r2SCAN meta-GGA gives TiTaW14 in Cmmm a states at Fermi level with spin-orbit coupling of 0.34 per eV per atom and a cohesive energy with spin-orbit coupling of 7.46 eV/atom.

r2SCAN meta-GGA gives ScPdCuIn in F-43m, #216 a volume of 16.9 Å³/atom.